When Pd9AuAl2 (space group P4/mmm) is calculated with DFT (r2SCAN), the electron occupation of the 4d subshell per palladium atom is 9.3, the occupied Pd 4d band centre relative to E_F is -2.71 eV, the electron occupation of the 5d subshell per gold atom is 9.7, the occupied Au 5d band centre relative to E_F is -4.27 eV, the electron occupation of the 3p subshell per aluminum atom is 1.9 and the occupied Al 3p band centre relative to E_F is -3.96 eV.

We ran DFT (r2SCAN) on Cs2Ti(IO3)6 (space group R-3) and found that its electron occupation of the 2p subshell per oxygen atom is 4.9 and its normalized first moment of the occupied O 2p projected density of states about the VBM is -2.20 eV.

We ran r2SCAN+rVV10 on C13H15NO (space group P-1) and found that its electron occupation of the 2p subshell per carbon atom is 2.8, its normalized first moment of the occupied C 2p projected density of states about the VBM is -4.78 eV, its electron occupation of the 1s subshell per hydrogen atom is 0.7, its normalized first moment of the occupied H 1s projected density of states about the VBM is -5.22 eV, its electron occupation of the 2p subshell per oxygen atom is 4.7 and its normalized first moment of the occupied O 2p projected density of states about the VBM is -3.51 eV.

When Ag7Zn (space group Fm-3m) is calculated with DFT (r2SCAN), the electron occupation of the 4d subshell per silver atom is 9.9, the occupied Ag 4d band centre relative to E_F is -4.89 eV, the electron occupation of the 3d subshell per zinc atom is 10 and the occupied Zn 3d band centre relative to E_F is -7.62 eV.

When BiHgN (space group P-1) is calculated with r2SCAN+rVV10, the electron occupation of the 2p subshell per nitrogen atom is 3.0 and the occupied N 2p band centre relative to E_F is -8.32 eV.

We ran DFT (r2SCAN) on Sr2Ag4GaSn3 (space group P-4m2) and found that its electron occupation of the 5s subshell per tin atom is 1.6, its occupied Sn 5s band centre relative to E_F is -7.37 eV, its electron occupation of the 5p subshell per tin atom is 3.4 and its occupied Sn 5p band centre relative to E_F is -2.31 eV.

We ran r2SCAN+rVV10 on Ba3Zr2S7 (space group I4/mmm) and found that its electron occupation of the 5p subshell per barium atom is 6.0, its normalized first moment of the occupied Ba 5p projected density of states about the VBM is -12.49 eV, its electron occupation of the 4d subshell per zirconium atom is 2.7, its electron occupation of the 3p subshell per sulfur atom is 5.0 and its normalized first moment of the occupied S 3p projected density of states about the VBM is -2.06 eV.

We ran DFT (r2SCAN) on ScTaSbO6 (space group P42nm) and found that its electron occupation of the 3d subshell per scandium atom is 1.1, its occupied Sc 3d band centre relative to E_F is -5.58 eV, its electron occupation of the 5d subshell per tantalum atom is 2.4, its occupied Ta 5d band centre relative to E_F is -6.22 eV, its electron occupation of the 5s subshell per antimony atom is 1.2 and its occupied Sb 5s band centre relative to E_F is -8.07 eV.

When La13Zn2 (space group P-1) is calculated with DFT (r2SCAN), the electron occupation of the 5d subshell per lanthanum atom is 2.3, the occupied La 5d band centre relative to E_F is -0.97 eV, the electron occupation of the 4f subshell per lanthanum atom is 0.1, the occupied La 4f band centre relative to E_F is -0.63 eV, the electron occupation of the 3d subshell per zinc atom is 9.9 and the occupied Zn 3d band centre relative to E_F is -7.13 eV.

When Sr4Al3Ge (space group Pmm2) is calculated with DFT (r2SCAN), the electron occupation of the 3p subshell per aluminum atom is 2.8, the occupied Al 3p band centre relative to E_F is -1.41 eV, the electron occupation of the 4s subshell per germanium atom is 1.5, the occupied Ge 4s band centre relative to E_F is -8.07 eV, the electron occupation of the 4p subshell per germanium atom is 3.7 and the occupied Ge 4p band centre relative to E_F is -1.80 eV.

We ran r2SCAN+rVV10 on CoPt3Te8 (space group C2/m) and found that its electron occupation of the 3d subshell per cobalt atom is 8.0, its occupied Co 3d band centre relative to E_F is -1.88 eV, its electron occupation of the 5d subshell per platinum atom is 8.8, its occupied Pt 5d band centre relative to E_F is -4.27 eV, its electron occupation of the 5s subshell per tellurium atom is 1.9 and its occupied Te 5s band centre relative to E_F is -11.89 eV.

We ran DFT (r2SCAN) on Y2MgIr4Ga3 (space group P-4m2) and found that its electron occupation of the 4d subshell per yttrium atom is 1.8, its occupied Y 4d band centre relative to E_F is -2.84 eV, its electron occupation of the 5d subshell per iridium atom is 8.2, its occupied Ir 5d band centre relative to E_F is -2.53 eV, its electron occupation of the 4s subshell per gallium atom is 1.2 and its occupied Ga 4s band centre relative to E_F is -7.30 eV.

When BaN2 (barium diazenide) (space group C2/c) is calculated with DFT (r2SCAN), the electron occupation of the 5p subshell per barium atom is 5.9, the occupied Ba 5p band centre relative to E_F is -13.71 eV, the electron occupation of the 2p subshell per nitrogen atom is 3.6 and the occupied N 2p band centre relative to E_F is -5.69 eV.

When Ba2PdAu (space group Fm-3m) is calculated with DFT (r2SCAN), the electron occupation of the 5p subshell per barium atom is 6.0, the occupied Ba 5p band centre relative to E_F is -14.22 eV, the electron occupation of the 4d subshell per palladium atom is 9.7, the occupied Pd 4d band centre relative to E_F is -2.54 eV, the electron occupation of the 5d subshell per gold atom is 9.8 and the occupied Au 5d band centre relative to E_F is -4.74 eV.

We ran DFT (r2SCAN) on Ba2Pt4Zn3Ga (space group P-4m2) and found that its electron occupation of the 5p subshell per barium atom is 6.0, its occupied Ba 5p band centre relative to E_F is -13.32 eV, its electron occupation of the 5d subshell per platinum atom is 9.3, its occupied Pt 5d band centre relative to E_F is -3.11 eV, its electron occupation of the 3d subshell per zinc atom is 10 and its occupied Zn 3d band centre relative to E_F is -7.29 eV.

When Ag6Zn4Al (space group Cmcm) is calculated with DFT (r2SCAN), the electron occupation of the 4d subshell per silver atom is 9.8, the occupied Ag 4d band centre relative to E_F is -5.45 eV, the electron occupation of the 3d subshell per zinc atom is 10, the occupied Zn 3d band centre relative to E_F is -7.86 eV, the electron occupation of the 3p subshell per aluminum atom is 2.8 and the occupied Al 3p band centre relative to E_F is -3.42 eV.